Computed values

Task: estimate the EAM (force field) result for Mo2Ag2Cu in I4mm (sheared by +2.25% between the [100] and [001] axes) (remark: doubtful: it relaxed to a cell whose proportions differ from the given one's by over 8%).
Answer: strain energy per atom 1.572 meV per atom and shear stress 1.357 GPa